Task: estimate the HSE result for the (001) facet of Zr2CoGe (P21/m, #11) (13.7 Å thick film).
Answer: density of states within about 0.2 eV of the Fermi energy 0.572 states/eV per atom

Task: estimate the HSE result for the (110) facet of AgCu6 (Immm, #71) (4.2 Å thick film) (remark: doubtful).
Answer: density of states within about 0.2 eV of the Fermi energy 0.268 states/eV per atom